DFT results

Calculations on TbCuAs$_{2}$ (space group P4/nmm, no. 129) (+0.75% biaxial strain in the (001) plane) with PBEsol yield a net spin moment of 1.5 μ_B/atom.

With LDA+U, we obtain for cesium tetrafluoromanganate(II) (space group I4/mmm, #139) a net spin moment of 0.7 μ_B/atom.